First-principles data

Formula; Symmetry; System; Functional; Remark; Result
V_O–H pair near the amorphous Al2O3/1L WSe2 heterointerface; -; 1.7 Å into the a-Al2O3 from interface 1; TASK; "one site in one model; shallow levels aren't counted"; q (stable for all EF in the 1L-WSe2 gap) 1 e
reaction Co(acac)3* + H* → Co(acac)2* + Hacac* on Al/Co-terminated CoAl(110); -; Hacac: acetylacetone (enol), acac: acetylacetonate; harmonic transition-state theory on RPBE//rev-vdW-DF2; "the program warned about an electronic state; DFT didn't follow the whole path"; log₁₀(k_−1/s⁻¹), reverse step, per site with θ = 1 for each reacting adsorbate, T = 300 °C 2.6
pristine (010) facet of Pnma NiSi (smallest lattice constant b); -; "surface Ni atom (bonded to H and 4 Si, and to Si of the adsorbate; 0.2 Å above the adsorbate-free surface's top heavy atom) beside intact adsorbed SiH2(NEt2)2, 0.44 nm⁻² coverage"; r²SCAN on r²SCAN+rVV10 geometries; "the thin slab distorts; the surface is metastable, as it has a lower form"; "ground-state q_Bader(Ni) -0.52 e; net Bader charge of the core-ionized nickel atom, core-hole charge included -0.13 e"
a-HfO2 (6.7 OH/nm²); -; "band of the bend of OH bonded to two Hf (the 4th highest in wavenumber of 4 such; one mode per cell) at the reacting site after the step O-H* + MoO2Cl2 → O-MoO2Cl* + HCl, supercell cross-section 1.2 nm²"; r²SCAN+rVV10; "one small patch, and a learned potential made the glass; the product may have lower forms"; contribution of the assigned motion to the band 73 %
amorphous ternary oxide containing indium and zinc in a mole ratio of 1 to 3; -; "Zn atom (with a share of the trapped electrons; neighbours O at 1.98, 2.06 and 2.15 Å; nearest metal Zn at 2.44 Å; 1.75 Å from the defect) at an O vacancy with one H 3.7 Å away (charge -1; as H on metal; the missing O was bonded to 4 Zn; the metals nearest to the vacant site are Zn at 1.3 Å, Zn at 1.7 Å, Zn at 1.7 Å, Zn at 2.8 Å and In at 3.3 Å)"; r²SCAN; "a learned potential made the glass; it may ionize in a larger cell; metals trap two of the electrons, and in HSE06 such forms are almost never as stable as charge +1; includes a lasting rearrangement of the glass"; defect-induced increase in the s-electron population of the atom's sphere 0.09
reaction Ru(dmbd)(CO)3* → Ru(dmbd)(CO)2* + CO* on Ru(10-15) precovered with 11.8 H per nm²; -; 1.69 nm² cell, dmbd: 2,3-dimethylbutadiene; optB88-vdW//rev-vdW-DF2; "the same calculation in rev-vdW-DF2 missed its lab check on clean surfaces' barriers; the clean surface was searched harder than the layer; it binds differently on the clean surface"; coverage-induced shift of the transition-state energy from its clean-surface value, both relative to the gas phase 2.27 eV
amorphous mixed oxide of indium, gallium and zinc in the atomic proportions 2:2:1; -; "10 non-hydroxyl O atoms (those within 4 Å of the defect) at interstitial H (charge +1; as a hydroxyl; nearest metals In at 2.7 Å, Zn at 2.9 Å, In at 3.0 Å, Zn at 3.0 Å and In at 3.0 Å)"; r²SCAN; "not checked against measurements; a learned potential made the glass; includes a lasting rearrangement of the glass; without the cell's charged background, about 0.2 eV higher per unit of positive charge"; initial-state contribution to the mean oxygen 1s binding-energy shift from the same atoms in the absence of the defect 0.01 eV
Sr- and Nb-codoped o-HfO2 (Pca2₁), Sr at 6.25% and Nb at 12.5% of the cation sublattice; -; zero stress, single Hf26Nb4Sr2O64 SQS, homogeneous polarization switching via the tetragonal phase; HSE06 on r²SCAN+rVV10 geometries; the tetragonal structure is distorted; computed band-gap energy (at the transition state) 4.45 eV
Q³ α-cristobalite SiO2(101) surface (4.9 SiOH nm⁻²); -; band of the antisymmetric deformation of CH3 bonded to C (6 modes per cell) at the reacting site after the step O-H* + Hf(OEt)4 → O-Hf(OEt)3* + EtOH, supercell cross-section 1.6 nm²; r²SCAN+rVV10; "such values missed their lab check in r2SCAN+rVV10; the product may have lower forms"; "harmonic vibrational frequency (intensity-weighted average) 1473 cm-1; vibrational wavenumber in the harmonic approximation with hydrogen exchanged for deuterium 1059 cm-1"
splitting of surface-bound H2O into surface-bound OH and one hydrogen adatom on iridium (111) precovered with methylcyclopentadienyl at an areal density of 1.9 nm⁻²; -; cell cross-section 1.61 nm^2; RPBE//rev-vdW-DF2; not checked against measurements; reaction energy with each species adsorbed separately 0.45 eV
PtAl2; Fm-3m; free-standing 3.15 nm thick (100) film, 21 atomic layers, both faces Al-terminated, 300 K, current along [011], by projection on atomic spheres; r²SCAN; -; "G_layer/G_total (ballistic, layer 1 from the top, Al) 2.8 %; G_layer/G_total (ballistic, layer 2 from the top, Pt) 6.0 %; G_layer/G_total (ballistic, layer 3 from the top, Al) 2.5 %; G_layer/G_total (ballistic, layer 4 from the top, Pt) 6.8 %; G_layer/G_total (ballistic, layer 5 from the top, Al) 2.8 %; G_layer/G_total (ballistic, layer 6 from the top, Pt) 7.3 %"
(Mg, Zr) co-doped layered hexagonal GaN with 8.33% Mg and 8.33% Zr on the cation sites, layers held flat; -; εxx = εyy = +2% referred to the wurtzite phase's (0001) plane, one SQS realization, Ga40Mg4Zr4N48; HSE06 on r²SCAN+rVV10 geometries; not checked against measurements; "valence-band edge referenced to that of the wurtzite film, with anion-site alignment 0.50 eV; bottom of the conduction band relative to that in the wurtzite film after aligning at the anion sites 0.28 eV"
β-Si3N4; -; B(Si), neutral charge state, 1 unpaired electron, defect concentration 1 × 10²⁰ cm⁻³; r²SCAN + T-matrix and Boltzmann transport; "this method missed its lab check; leaves out scattering by the defect's spin or reorientation; this method makes the pure crystal's conductivity far too high"; "mean defect-induced phonon scattering rate at 2 THz 0.16 ns⁻¹; mean defect-induced phonon scattering rate at 3 THz 0.95 ns⁻¹; mean defect-induced phonon scattering rate at 4 THz 2.1 ns⁻¹; mean defect-induced phonon scattering rate at 6 THz 22 ns⁻¹; mean defect-induced phonon scattering rate at 8 THz 66 ns⁻¹; mean defect-induced phonon scattering rate at 12 THz 82 ns⁻¹"
dissociation step *Hf(NH)F3 → *HfF3 + *NH on the (100) facet of HfN terminated by both Hf and N; -; -; rev-vdW-DF2; this method puts whole depositions too far uphill; reaction energy with each species adsorbed separately 1.93 eV
amorphous InGaZnO4 (cooled at 3 K/ps); -; "O atom (neighbours Zn at 1.90 Å (which has 4 O), Zn at 1.91 Å (4 O), In at 2.09 Å (4 O); 2.4 Å from the defect) at an O vacancy with one H 4.1 Å away (charge 0; as H on metal; the missing O was bonded to 1 In, 1 Ga and 1 Zn; the metals nearest to the vacant site are In at 2.2 Å, Zn at 2.3 Å, In at 2.5 Å, Zn at 2.5 Å and Zn at 3.2 Å)"; r²SCAN; "not checked against measurements; a learned potential made the glass; the structure isn't a minimum in HSE06; it may ionize in a larger cell; this form is never the stable one in HSE06"; "oxygen-17 isotropic hyperfine coupling (HFC) -49.2 MHz; ¹⁷O HFC tensor principal value of least magnitude -42.6 MHz; principal value of A(¹⁷O) with the second-largest magnitude -43.2 MHz; principal ¹⁷O hyperfine coupling constant of largest magnitude -61.9 MHz"
Hf interstitial in a-WSi2; -; relaxed from the largest voids, site-averaged; r²SCAN; a learned potential made the glass; "net atomic charge of Hf from Bader analysis, saddle point of the easiest hop 1.50 e; V_Bader(Hf) at the lowest-barrier saddle point 13.9 Å3; magnetic moment of Hf at the easiest hop's saddle 0 Bohr magnetons; shortest interatomic distance to Hf at the saddle point of the minimum-barrier jump 2.57 angstrom"
amorphous mixed oxide of indium, gallium and zinc in the atomic proportions 1:3:6; -; "O atom (neighbours Ga at 1.95 Å (which has 5 O), In at 2.10 Å (5 O), Zn at 2.13 Å (4 O), Zn at 2.13 Å (4 O); 3.1 Å from the defect) at an O vacancy holding one H (charge +1; as H on metal; the missing O was bonded to 3 In and 1 Zn; nearest metals In at 2.2 Å, In at 2.5 Å, Zn at 2.5 Å, In at 2.5 Å and In at 3.0 Å)"; LAK ΔSCF on r²SCAN geometries; "not checked against measurements; a learned potential made the glass; without the cell's charged background, about 0.2 eV higher per unit of positive charge"; O 1s chemical shift in binding energy, referenced to the average of all O sites in the defect-free film 0.27 eV
cubic CdTe; -; Cu(Cd), spin state with total moment 1 μB for defect charge 0 and 0 μB for defect charge -1; HSE; such values missed their lab check; "effective harmonic phonon energy of the q = 0 potential energy curve in the 0/-1 configuration coordinate diagram 8 meV; Franck–Condon energy EFC in final charge state -1, from the ground-state geometry of initial charge state 0 0.12 eV; Huang–Rhys S of the final charge state -1 after a vertical transition at the geometry of charge state 0 11; effective harmonic phonon energy of the q = -1 potential energy curve in the 0/-1 configuration coordinate diagram 9 meV; emission linewidth at 0 K for electron capture by the 0 charge state 0.09 eV"
oxidation of the silicon–hydrogen bond of SiH2(OH)-H with H2O2 in aqueous medium; -; 3 additional explicit water molecules, 1 M etchant, stepwise oxidation; ωB97M-V/SMD//B3LYP-D4; this method missed its lab check; "ΔG‡ component at 25 °C from the electronic energy in vacuum 23.1 kJ mol⁻¹; continuum solvation contribution to the Gibbs energy of activation at 25 °C 44.7 kJ mol⁻¹; ΔZPE‡ at 25 °C -0.3 kJ mol⁻¹; thermal enthalpy component of the free energy barrier at 25 °C -4.2 kJ mol⁻¹; activation entropy term −TΔS‡ at 25 °C 53.0 kJ mol⁻¹"
amorphous In-Zn oxide (In:Zn = 5:1); -; "In atom (bonded to 6 O; 3.15 Å from the defect) at interstitial H (charge -1; as H on metal; nearest metals In at 1.8 Å, Zn at 1.9 Å, In at 2.8 Å, Zn at 2.9 Å and In at 2.9 Å)"; r²SCAN; "not checked against measurements; a learned potential made the glass; usually not the lowest form at this charge; without the cell's charged background, about 0.2 eV higher per unit of positive charge; with the core hole its sign may differ"; "initial-state In 1s core-level shift (CLS) from the mean In binding energy in the defect-free film -0.17 eV; In 1s BE shift (initial state only, same atom, defective minus pristine) -0.12 eV"
splitting of SiCl(CH3)3* into co-products SiCl(CH3)2* and CH3* on the (111) face of copper; -; -; rev-vdW-DF2; "this method missed its lab check; a lower path, on which other bonds change too, may exist; only an estimate, as no saddle converged"; "forward activation barrier from the adsorbed reactant 1.45 eV; apparent activation energy relative to the gas-phase reactant 1.01 eV"
amorphous In-Ga oxide (In:Ga = 1:5); -; O atom (neighbours Ga at 1.87 Å (which has 5 O), Ga at 1.96 Å (5 O), Ga at 1.99 Å (5 O)), defect-free, quenched sample 4, 1 eV broadening, energy scale calibrated to ZnO's measured peak; LAK with a full core hole on r²SCAN geometries; "not checked against measurements; a learned potential made the glass"; "peak absorption cross section at the oxygen K edge (1st peak out of 3) 1.27 Mb; oxygen K-edge photoabsorption cross section at peak 2 of 3 0.83 Mb; O K-edge absorption cross section at the 3rd of 3 peaks 0.39 Mb"
NH3* → NH2* + H* on EtCp-precovered Mo(110) (2.3 EtCp/nm²); -; cell cross-section 1.75 nm^2; harmonic transition-state theory on optB88-vdW//rev-vdW-DF2; the same calculation in rev-vdW-DF2 missed its lab check on clean surfaces' barriers; "200 °C forward rate constant, log10(k/s⁻¹) 7.8; 300 °C forward rate constant, log10(k/s⁻¹) 8.7; 400 °C forward rate constant, log10(k/s⁻¹) 9.3; log₁₀(k_−1/s⁻¹), reverse step, per site with θ = 1 for each reacting adsorbate, T = 300 °C -1.7"
aqueous oxidation of the Si-P bond of Si(OH)3-PH2 (a cluster model of phosphorus-doped silicon) by H2O2; -; +3 explicit H₂O, c(etchant) = 1 mol/L, stepwise oxidation, alternative to the most favorable path found; r²SCAN-D4/SMD//B3LYP-D4; this method missed its lab check; Gibbs energy of activation at 25 °C taken as the largest increase from the reactants or any preceding minimum 56.6 kJ mol⁻¹